First-principles data

When AuP10 [P-1, No. 2] is calculated with r²SCAN+rVV10, the electron effective mass along an axis tilted 2 degrees from [01−1] is 0.44 m0, the electron effective mass along an axis tilted 3 degrees from [1−1−1] is 0.87 m0 and the effective mass m_n* for electrons 13° away from the a axis is 2.4 m0.